crystal  system  theory  shortest adsorbate–surface N–In distance [Å]  minimum H-bond length, adsorbate N-H···F (H···acceptor distance) [Å]  largest change in N-N bond length on adsorption [Å]  largest Δr(N–H) upon adsorption [Å]
N2H4 on C-type (bixbyite) In2O3(111) after fluorination to 3.4 bridging F per square nanometre  coverage 0.56 per nm², intact  r2SCAN+rVV10  2.41  1.83  0.017  0.015